Computed values

Q: What does r²SCAN+D3(BJ) give for InSb$_3$S$_2$Te$_4$ in Pm?
A: The formation energy per atom is -0.2 eV per atom.

Q: What does HSE give for a (110)-oriented surface of Fe$_3$Pt$_2$Pd in P4/mmm (7.6 Å thick film)?
A: The electronic DOS in a window of about ±0.2 eV centered on the Fermi energy is 0.299 states/eV per atom, the spin polarization ratio near the Fermi energy is -38.01 % and the largest atomic spin magnetic moment is 3.520 μB.

Task: estimate the HSE result for a (010)-oriented surface of ZrTiPt$_2$Si$_2$ in Pmc2$_1$ (22.3 Å thick film).
Answer: electronic DOS in a window of about ±0.2 eV centered on the Fermi energy 0.296 states/eV per atom

Task: estimate the r²SCAN result for a (10-10)-oriented surface of Pd$_3$Au$_3$Ga$_2$ in P-62m (12.2 Å thick film).
Answer: E$_{vac}$ − E$_F$ 4.8 eV

Task: estimate the r²SCAN result for the neutral gold vacancy (Vac$_{Au}$) in V$_6$IrAu in Pm-3 (32-atom host supercell).
Answer: mean radial displacement of the defect's first coordination shell (positive outward) -0.066 Å and greatest distance moved by any host atom 0.067 Å

Q: What does rVV10 give for a neutral Te-on-Cu antisite (11-fold site) in Cu2Te in C2/m (24-atom cell, Cu-rich)?
A: The energy of formation is 1.8 eV.

Task: estimate the PBEsol+DMFT result for Li$_2$Mn$_2$TiSe$_6$ in P-31m.
Answer: largest local d moment surviving at long times in the paramagnet 3.814 μB and highest instantaneous on-site magnetic moment of the d electrons 3.952 μB

Q: What does r²SCAN+SOC give for antimony at the selenium position (Sb$_{Se}$) in ZnSe in P4$_2$/mnm (1 out of 16) (remark: doubtful: it includes the strain energy of another functional's geometry)?
A: The substitution energy E$_{sub}$ is 2.8 eV.